Simulation summary

compound  symmetry  system  functional  lattice constant a [Å]  lattice parameter c [Å]  density ρ [g cm⁻³]  mean nearest-neighbor separation [Å]  shortest Pt–neighbor distance in the first coordination shell [Å]  maximum first-shell Pt–neighbour separation r_max [Å]
Zr₆WPt  I4/mmm  at 1.5 GPa  r2SCAN  4.697  14.86  9.388  2.917  2.869  2.869